Simulation summary

According to DFT-r2SCAN, CaIr2O5 [Cmcm] has a volume of 11.9 Å³/atom.

According to DFT-HSE06, GeSeS [No. 81] has a theoretical least direct gap of 2.85 eV.

At the DFT-r2SCAN level, CdMn3S4 [No. 215] shows a shear modulus of 18 GPa and a Young's modulus of 48 GPa.

According to HSE06 fit to orders, NaFeCr4S8 [No. 216] (transition: Curie) has a mean-field Curie temperature by the fit to orders in HSE06 of 405 K, a Curie-Weiss temperature by the fit to orders in HSE06 of -178 K, a magnon bandwidth by the fit to orders in HSE06 of 92 meV and a spin-wave stiffness by the fit to orders in HSE06 of 191 meV Å².

According to DFT-r2SCAN, the (111) surface plane of YBe4Al [No. 216] (remark: perhaps lowered by a distortion) has a surface energy of 0.93 J/m2.

According to DFT-r2SCAN, Ba3O2(O2) [No. 63] has a density of 5.67 g/cm³, an energy above competing phases of 61 meV/atom and a cohesive energy of 4.91 eV/atom.

According to DFT-r2SCAN, YMn2Co [No. 2] has a formation energy of -0.13 eV/atom.

At the DFT-r2SCAN level, BiGaO4 [No. 109] shows a volume of 11.8 Å³/atom.

According to DFT-r2SCAN, GeIr2O5 [No. 9] has a formation energy of -1.13 eV/atom.

According to DFT-r2SCAN, MgCoC [No. 65] has a volume of 12.2 Å³/atom.

At the r2SCAN+rVV10 level, MoSi2O7 [No. 100] shows a volume of 15.1 Å³/atom.

According to DFT-r2SCAN, Ni2C [No. 166] has a formation energy of 0.15 eV/atom.

At the r2SCAN+U level, LiFeAsO4 [I212121] shows a density of 3.63 g/cm³.

According to DFT-r2SCAN, HfMnZn2 [No. 4] has a magnetic moment of 0.70 μB/atom.

At the r2SCAN+rVV10 level, Ge3MoSe6 [P1] shows a formation energy of -0.38 eV/atom.

At the DFT-r2SCAN level, Sr2YPSe6 [No. 140] shows a density of 4.55 g/cm³, an energy above competing phases of 340 meV/atom, a cohesive energy of 3.89 eV/atom and a states at Fermi level of 0.11 per eV per atom.

At the DFT-r2SCAN level, V2Ni3Si [No. 194] shows a volume of 11.7 Å³/atom.

At the PBEsol+DMFT at 600 K with a fixed double counting, paramagnetic level, Cs2Ni3Te4 [No. 72] (double counting: fixed, bands: pbesol, kelvin: 600) shows a paramagnet's gap by DMFT of 0.0 eV, a mass enhancement by DMFT of 1.40, an electronic heat capacity coefficient γ by DMFT, per formula unit of 26.4 mJ/(mol K²), a paramagnet's largest lasting local moment along one axis by DMFT of 0.20 μB and a largest instantaneous local moment along one axis by DMFT of 1.03 μB.

At the DFT-HSE06 level, BaTcO3 [P63mc] shows a theoretical least direct gap of 2.76 eV.

At the DFT-HSE06 level, Be23Si3P14 [No. 6] shows a theoretical band gap of 0.68 eV.

According to DFT-r2SCAN, the (111) surface plane of CsNbN2 [No. 227] has a surface energy of 1.17 J/m2.

According to r2SCAN+rVV10, In2CrTe6 [No. 14] has a volume of 31.3 Å³/atom.

According to DFT-r2SCAN, Lu4O5 [No. 194] has a volume of 15.4 Å³/atom.

At the r2SCAN+rVV10 level, NaBiHg4Se3 [P-43m] shows a magnetic moment of 0.00 μB/atom.